Calculations on a Ga atom (bonded to 5 O; 3.24 Å from the defect) at an O vacancy holding two H (charge +2; as one H on metal and a hydroxyl; the missing O was bonded to 3 Ga; nearest metals Ga at 1.8 Å, Ga at 1.9 Å, Ga at 2.3 Å, Ga at 3.0 Å and Ga at 3.7 Å) in amorphous Ga2O3 with r²SCAN (remark: such values missed their lab check; a learned potential made the glass) yield a ⁷¹Ga QCC (C_Q) of 8.0 MHz and an electric field gradient asymmetry parameter of 0.87.